First-principles data

## an isolated pair of neutral Fe and W atoms, lowest electronic state found, head-on collision, by centre-of-mass energy
scalar-relativistic r2SCAN results
remark: not checked against measurements
distance of closest approach r0 at E = 300 eV: 0.840 angstrom
distance of closest approach r0 at E = 1000 eV: 0.638 angstrom
distance of closest approach r0 at E = 3000 eV: 0.4627 angstrom

## substrate-free Hf₀.₅Zr₀.₅O₂ film 8 cation layers thick, cut parallel to the (112) plane of the tetragonal P42/nmc crystal, indexed on a 3.6 × 3.6 × 5.2 Å cell, Hf and Zr in alternate planes, 2×1 cell, bare
r2SCAN+rVV10 results
remark: the same calculation in HSE06 missed its lab check; it may have no barrier to the lower form; only metastable; the k-mesh can miss a band edge
average bulk-referenced IP of the two surfaces: 7.18 eV

## Cl dopant at the O site of amorphous In-Zn-O with cation ratio In:Zn = 1:5, at an O site originally bonded to Zn at 1.96 Å, Zn at 1.98 Å, Zn at 2.00 Å, In at 2.23 Å, Fermi level at the conduction band minimum, against ½Cl2 and ½O2
HSE06 (relaxed in HSE06) results
remark: a learned potential made the glass; not checked against measurements; one site in one model
energy of formation for charge state +1: 1.47 eV

## Rh_3 on W(110)-(2×1)-O (0.5 ML, threefold hollow sites), lowest form found, including any reaction with the surface
RPBE results
remark: the same calculation in r2SCAN+rVV10 missed its lab check; it reacts with the surface, and a lower structure may well be missing
energy released per atom when isolated adatoms aggregate into the cluster (positive if exothermic): 0.54 eV
energy per metal atom referenced to the bulk phase of the metal: -0.03 eV
average energy per atom needed to remove all atoms of the cluster from the surface to vacuum as free atoms: 5.02 eV

## native copper oxide modeled as Cu₂O(100) with 5.6 bridging OH nm⁻², reaction Si(nPr)(OMe)3 → Si(nPr)(OMe)2* + OMe* (Si(nPr)(OMe)3 = trimethoxy(propyl)silane), 1.43 nm² cell
r2SCAN+rVV10 results
remark: this method missed its lab check on barriers; a lower path may exist
ETS − EIS, with the adsorbed state as initial state (IS): 1.05 eV
transition-state energy relative to the separated reactants: -0.08 eV

## H₂Se/hydroxylated m-ZrO₂(1̄11), bridging OH density 4.5 nm⁻², coverage 0.75 per nm², intact
r2SCAN+rVV10 results
remark: not checked against measurements; at best metastable, as a reacted form is lower in r2SCAN+rVV10
adsorption energy (negative if bound): -0.68 eV

## non-crystalline In–Ga–Zn oxide with [In]:[Ga]:[Zn] = 1:3:2, Ga atom (with a share of the trapped electrons; neighbours O at 1.87, 1.98 and 1.99 Å; nearest metal Ga at 2.53 Å; 1.4 Å from the defect) at an O vacancy (charge 0; the missing O was bonded to 3 Ga; nearest metals Ga at 1.4 Å, Ga at 1.6 Å, Ga at 3.3 Å, Zn at 3.3 Å and Zn at 3.3 Å)
HSE06 on r2SCAN geometries results
remark: such values missed their lab check; a learned potential made the glass
C_Q(⁷¹Ga): -26.9 MHz
quadrupolar asymmetry parameter ηQ: 0.45

## underdense amorphous InGaZnO₄ of density 5.24 g/cm³, O atom (bonded to 1 In and 3 Zn; to 2 In and 1 Zn without the defect; 2.52 Å from the defect) at an O vacancy (charge +2; the missing O was bonded to 1 Ga and 2 Zn; nearest metals Zn at 2.1 Å, Zn at 3.1 Å, Zn at 3.3 Å, Zn at 3.4 Å and In at 3.4 Å)
LAK on r2SCAN geometries results
remark: such values missed their lab check; a learned potential made the glass; includes a lasting rearrangement of the glass; the sign means little, as η is near 1
C_Q(¹⁷O): -3.33 MHz

## CaPdAl in Pbcm, r2SCAN structure, axes c < a < b
LAK + Boltzmann transport with a constant mean free path results
remark: the same calculation in r2SCAN missed its lab check; so anisotropic that a polycrystal's value can lie far from the mean
Hall carrier density at 295 K from the absolute value of the average Hall coefficient: 1.07 ×10²² cm⁻³
μ_Hall/ℓ (T = 295 K, MFP ℓ in nm): 2.71 cm²/Vs

## non-crystalline In–Ga–Zn oxide with [In]:[Ga]:[Zn] = 2:2:1, O atom (bonded to 3 In; 2.68 Å from the defect) at interstitial H (charge -1; as H on metal; nearest metals Zn at 1.6 Å, In at 2.1 Å, Ga at 2.7 Å, In at 2.8 Å and In at 3.3 Å)
DFT (r2SCAN) results
remark: such values missed their lab check; a learned potential made the glass; usually not the lowest form at this charge; includes a lasting rearrangement of the glass
C_Q(¹⁷O): 5.80 MHz
quadrupolar asymmetry parameter ηQ: 0.22

## an isolated pair of neutral Sr and Zr atoms, lowest electronic state found, relative to the separate atoms
scalar-relativistic PBE0 results
remark: not checked against measurements
potential energy of interaction with the atoms 1.3 Å apart: 60.47 eV
potential energy of interaction with the atoms 1.4 Å apart: 40.55 eV
potential energy of interaction with the atoms 1.5 Å apart: 27.21 eV
potential energy of interaction with the atoms 1.6 Å apart: 18.18 eV
potential energy of interaction with the atoms 1.8 Å apart: 7.983 eV
potential energy of interaction with the atoms 2 Å apart: 3.456 eV

## the reaction Ir(CH2CHCH2)2* → Ir(CH2CHCH2)(CH2CHCH)* + H* on Ir(111)
optB88-vdW//rev-vdW-DF2 results
remark: the same calculation in rev-vdW-DF2 missed its lab check; the barrier may be far too high, as the path may not begin at the reactant's lowest pose
activation barrier relative to the adsorbed reactant: 0.75 eV

## amorphous Si₃N₄ with 4.3 NH₂ and 4.3 NH per 100 Å² of surface, reaction N-H* + HfCl4 → N-HfCl3* + HCl at a full inhibitor layer of 1,2,4-triazole (bound by triazole + NH2* → C2H2N3* + NH3; 3.4 per nm²), 1.16 nm² cell, gas at 10 Pa
transition-state theory on rev-vdW-DF2//r2SCAN+rVV10 results
remark: not checked against measurements; its edge-sharing tetrahedra may be unusually reactive; one patch of a glass that a learned potential made; the slab has a lower form; with estimated vibrations
activation energy for reaction out of the adsorbed state from the Arrhenius equation at 250 °C: 1.95 eV
decadic logarithm of the rate coefficient in s⁻¹ for reaction out of the adsorbed state at 250 °C: -5.7
log10(k_rev/s⁻¹) at 250 °C: 8.1
log10 of the reactive sticking probability at 250 °C: -10.8

## otherwise hydrogen-terminated Si(110) surface, reaction SiCl3* + H* → SiCl2* + HCl(g) (elimination from an adsorbed fragment; the group's Cl leaves with the other site's H, and its Si atom bonds to that site) at two bonded surface atoms (Si-SiCl3 and Si-H), 1.25 nm² cell
rev-vdW-DF2//r2SCAN+rVV10 results
remark: not checked against measurements
reaction energy to the separated products: 2.37 eV
reaction energy (to the adsorbed products, before desorption): 2.19 eV
desorption energy E_des of the gaseous product: 0.18 eV

## α-quartz silica, (F_O + F_O) complex, charge +1, spin 1/2, about C1 symmetry
PBEsol on HSE06 geometries results
remark: this charge is never the stable one
total fluorine spin population: 0.11 electrons
total oxygen spin population: 0.29 electrons
total silicon spin population: 0.60 electrons

## orthorhombic Hf₀.₅Zr₀.₅O₂ (Pbcn, nonpolar) doped with 6.25 cation% Ga and 3.12 anion% F, stress-free, one quasi-random Hf15Zr15Ga2O62F2 cell
DFT (r2SCAN) results
remark: not checked against measurements
smallest of the three pseudocubic lattice parameters: 4.931 angstrom
intermediate pseudocubic lattice parameter: 5.208 angstrom
longest pseudocubic lattice constant: 5.713 angstrom

## wurtzite GaN in P63mc, Zn on Ga's site, charge 0, spin 1/2, about Cs symmetry, nucleus: Ga with 4 N at 1.93 to 1.96 Å, 4.62 Å from the atom with the most spin, mean of 2 alike
r2SCAN on HSE06 geometries results
⁶⁹Ga quadrupole coupling constant: -7.85 MHz
Voronoi spin population of the atom: 0.000 electrons

## non-crystalline SiCN hydrogenated to 39 at.% H (cell formula Si₃₆N₂₂C₂₈H₅₄), reaction Si-N + H2O → Si-OH + H-N of one molecule with one Si-N bond, lowest found in a search over such bonds
r2SCAN+rVV10 results
remark: barely checked against measurements; the glass is a bond-switching model; probably about 0.2 eV too low, to judge by coupled cluster on molecules
ΔE‡ (relative to the separated gas molecule and glass): 0.35 eV

## oxygen vacancy (V_O) in amorphous gallium zinc oxide with Ga:Zn = 1:1, 162-atom sample no. 8
HISS + transition-state theory with r2SCAN prefactors results
remark: a learned potential made the glass; not checked against measurements
log10 of the effective defect diffusivity in cm²/s at 100 °C, Fermi level at the conduction band minimum, including trapping at charge 0: -36.8
log10 of the effective defect diffusivity in cm²/s at 200 °C, Fermi level at the conduction band minimum, including trapping at charge 0: -28.9
log10 of the effective defect diffusivity in cm²/s at 300 °C, Fermi level at the conduction band minimum, including trapping at charge 0: -23.7
log10 of the effective defect diffusivity in cm²/s at 400 °C, Fermi level at the conduction band minimum, including trapping at charge 0: -20.1

## 1T-hafnium disulfide in P3̄m1, W_Hf, with the pure elements as reservoirs
rev-vdW-DF2 with HSE06 band edges results
remark: not checked against measurements
midgap formation energy: 4.20 eV
favoured charge state with the Fermi energy at the middle of the band gap: 1 e

## (2×2)-O/Ru(0001) (0.25 ML, hcp hollow), N atom (in C4H12N2Si; bonded to 2 C and Si) of reacted SiH2(NMe2)2 (split into C4H12N2Si (on O and Ru) and 2 × H (on Ru)), coverage 0.99 per nm²
r2SCAN on r2SCAN+rVV10 geometries results
remark: other products may be lower
ground-state partial charge on N from Bader analysis: -1.56 e
Bader charge of N with the core hole (hole charge included): -1.32 e
screening electrons gained by the adsorbate with the core hole (Bader count, which overstates charge transfer): 0.50

## B1 lutetium monosulfide, r2SCAN structure
hybrid DFT (HSE06) results
ballistic conductance per unit area across the (001) plane: 0.739 ×10¹⁵ S/m²
ballistic conductance per unit area across the (110) plane: 0.810 ×10¹⁵ S/m²
ballistic conductance per unit area across the (111) plane: 0.835 ×10¹⁵ S/m²

## Al₃Ta (tantalum trialuminide) in I4/mmm, (110) slab, outer planes as cut: AlTa/Al2/AlTa/Al2 at depths of 0.0/1.4/2.7/4.1 Å, axes: 3.8 × 3.8 × 8.6 Å
r2SCAN+rVV10//rev-vdW-DF2 results
remark: not checked against measurements
surface energy γ (at mid-range chemical potentials): 3.07 J/m²

## Al(CH₃)Cl(ads) on CoAl(110) with Al/Co termination
optB88-vdW//rev-vdW-DF2 results
remark: the same calculation in rev-vdW-DF2 missed its lab check
ΔE_form (ref. Al(s), CH₄(g), HCl(g), H₂(g)): -2.32 eV

## gas-phase electron–GeClI₂ collision process yielding the GeI₂⁺ fragment ion, a neutral Cl atom and 2 free electrons
CCSD(T)//ωB97X-D3(BJ) results
remark: not checked against measurements
thermochemical reaction threshold ΔE(0 K): 11.09 eV

## the gas-phase dissociation W(PF3)3⁻ → W(PF3)2⁻ + PF3
ωB97M-V//ωB97X-D3(BJ) results
remark: not checked against measurements
energy of dissociation at 0 K: 2.96 eV

## diamond-cubic germanium, P_Ge, charge +1, no free-carrier scattering
PBEsol (partly with r2SCAN force constants) + T-matrix and Boltzmann transport results
remark: the same calculation in r2SCAN missed its lab check on dopants that give free carriers; the host's gap nearly or wholly closes in this functional
defect concentration for a 10% reduction in lattice thermal conductivity at 300 K: 8.8e+19 cm^-3

## Li4La3Ge4 in Immm, r2SCAN structure, axes a < b < c
LAK results
product of bulk resistivity and electron mean free path for current along a, with constant mean free path: 23.3 ×10⁻¹⁶ Ω m²
ρ₀λ product along b (constant mean free path approximation): 64.8 ×10⁻¹⁶ Ω m²
ρ₀λ product along c (constant mean free path approximation): 40.4 ×10⁻¹⁶ Ω m²
ρλ (constant λ, from direction-averaged σ): 36.1 ×10⁻¹⁶ Ω m²

## amorphous Si2N2O, reaction Si-O + NH3 → Si-NH2 + H-O of one molecule with one Si-O bond, at one 1.63 Å bond picked for a low transition state, with the attacked Si bonded to 3 O and 1 N, and the leaving O to 2 Si at an angle of 122° to the bond
r2SCAN on r2SCAN+rVV10 geometries results
remark: not checked against measurements; a learned potential made the glass
reactant complex energy with respect to the isolated molecule and the empty glass: -0.71 eV

## the gas-phase reaction SbH2(OiPr) → SbH2(OH) + propene
ωB97M-V//PBE0-D3(BJ) results
remark: not checked against measurements
ΔH‡_298K for a single step: 249.3 kJ mol⁻¹
one-step free-energy barrier, ΔG‡, at T = 298 K and p = 1 bar: 247 kJ mol⁻¹
one-step free-energy barrier, ΔG‡, at T = 500 K and p = 1 bar: 245 kJ mol⁻¹
one-step free-energy barrier, ΔG‡, at T = 700 K and p = 1 bar: 243 kJ mol⁻¹

## m-hafnia, (In_Hf + F_O) complex, charge 0, on the O site with 3 Hf at 2.04 to 2.14 Å, atom: F with 2 Hf at 2.13 to 2.15 Å, 1 In at 2.37 Å and 4 O at 2.56 to 2.70 Å, part of the defect
PBEsol ΔSCF on r2SCAN geometries results
remark: such values missed their lab check, which had only other elements
F 1s core-level shift with respect to F_O in the +1 charge state: -0.58 eV

## SiH3(NMe2) adsorbed on fluorinated β-Ga2O3(010), with 2.9 terminal F and 8.7 bridging F per nm², coverage 0.73 per nm², intact
rev-vdW-DF2//r2SCAN+rVV10 results
remark: not checked against measurements; the surface is metastable, as it has a lower form
adsorption energy (negative if bound): -1.49 eV